Within DFT (LDA), the (001) surface of Na4OBr2 (I4/mmm) (14.5 Å film) is found to have an electron affinity of 2.3 eV.

Within r2SCAN+D3(BJ), F₆K₂MgZn (Fm3̄m, No. 225) (remark: doubtful) is found to have a hole mass (harmonic mean over directions) of 4.706 m_e.

the Cd₂Te₃Zn (112̄0) surface (P3m1, No. 156) (t_film = 9.0 Å) was studied in DFT-PBEsol, where its mean distance to the nearest neighbour equals 2.677 Å, its distance between the film's outermost nuclei equals 7.424 Å and its shortest distance between two atoms equals 2.578 Å.

Within PET-OMAD-S (machine-learned potential), an atomically thin sheet of ReS₂Te₂W (Pm, No. 6) (1L) (remark: doubtful: it includes the strain energy of another functional's geometry) is found to have a formation energy of -0.3 eV per atom.

Experimentally, Li3P (hexagonal, P63/mmc) has a density of 1.44 g/cm³ (calculated from X-ray cell). Li₃P (P6/mmm, No. 191) was studied in DFT-PBEsol, where its lattice constant a equals 4.352 Å, its lattice constant c equals 4.737 Å, its density equals 1.107 g/cm³, its mean distance to the nearest neighbour equals 2.441 Å and its mean distance from P to its 8 nearest neighbours equals 2.477 Å.

Within PBEsol+D3(BJ), an atomically thin sheet of GaInSeTe (P3m1, No. 156) (4-layer-thick film) (remark: doubtful) is found to have an ionization energy of 4.7 eV.

Within DFT-PBEsol, Co₂Ir (C2/c, No. 15) is found to have a density of states within about 0.2 eV of the Fermi level of 1.345 states/eV per atom, a spin polarisation near the Fermi level of 0.17 % and a largest spin moment on one atom of 1.539 μB.

Within DFT-PBE, HfN₂W (P6̄m2, No. 187) is found to have a density of states within about 0.2 eV of the Fermi level of 0.168 states/eV per atom and a mean Fermi velocity of 2.723 10⁵ m/s.

Within DFT-r2SCAN, the alpha-NaFeO2-type BiKS₂ (112̄0) surface (t_film = 6.1 Å) is found to have an ionization energy of 4.3 eV.

Within PET-OMat-S (machine-learned potential), As₂GaIn₄Sb₃ (Cm, No. 8) is found to have a shear modulus (Hill average) of 22.15 GPa, a Young's modulus (Hill average) of 56.60 GPa, a highest zone-centre vibration of the computed cell of 222.3 cm⁻¹, an energy of mixing from In4GaSb5 and In4GaAs5 in the Imm2 structure of 6.711 meV/atom, a Poisson's ratio (Hill average) of 0.277 and a Vickers hardness (empirical estimate) of 3.345 GPa.

the Pb₂Se₂SnTe (100) surface (Imm2, No. 44) (t_film = 8.7 Å) was studied in DFT-PBEsol, where its electron affinity equals 4.0 eV.

Within SevenNet-l3i5 (machine-learned potential), Hf₃N₈Si₃ (P6̄, No. 174) is found to have a volume of 14 Å³ per atom.